DFT results

orthorhombic Li$_{5}$NBr$_{2}$(010) [Immm], d$_{slab}$ = 14.9 Å; HSE; calculated band-gap energy: 2.07 eV
MgB [R-3m], (11-20) surface, 4.7 Å film; HISS; calculated band-gap energy: 0.00 eV